DFT results

orthorhombic TiSi [Cmmm], +2% strain along the [100] axis, no transverse cell relaxation
functional: DFT-PBE
⟨dNN⟩: 2.667 Å
smallest first-neighbour distance of titanium: 2.667 Å
largest Ti–ligand distance in the first coordination shell: 2.832 Å